α-cristobalite SiO2(101) with 4.9 single silanols per nm², etch step (*O)SiF2(CH3) + H2O(g) → *OH + SiF2(CH3)(OH)(g) (H2O breaking the last Si-O back bond), 1.63 nm² cell by HSE06-D3(BJ)//r2SCAN+rVV10 (remark: r2SCAN+rVV10 missed its lab check on barriers) → activation barrier (from the adsorbed state) 1.60 eV, transition-state energy (relative to the separated reactants) 0.95 eV, reverse barrier (from the adsorbed products) 1.26 eV